Simulation summary

| Crystal | Symmetry | System | Functional | Remark | Shortest Ga-Sb bond length at the Ga core [Å] | Maximum Ga–Sb bond length at the Ga core [Å] | Length of the Ga-Ga bond at the Ga dislocation core [Å] |
|---|---|---|---|---|---|---|---|
| GaSb | F-43m, No. 216 | 90° partial dislocation of Shockley type, Burgers vector 1/6⟨112⟩, line along ⟨110⟩, glide plane (111), core structure: glide set, with the single-period reconstruction, dipole array with cores 21 Å apart | DFT (r2SCAN) | not checked against measurements; the cell has little or no gap, so it may not be converged | 2.60 | 2.75 | 2.53 |